DFT results

crystal  symmetry  theory  remark  formation energy referenced to the F4̄3m phases of TiNbMoCo and TiNbMoCu [meV/atom]
Ti₂Nb₂Mo₂CoCu  P4̄m2  DFT-r2SCAN  doubtful: it includes the strain energy of another functional's geometry  -8.806
Ti₄Nb₄Mo₄Co₃Cu  P4̄3m  DFT-r2SCAN  doubtful: it includes the strain energy of another functional's geometry  12.85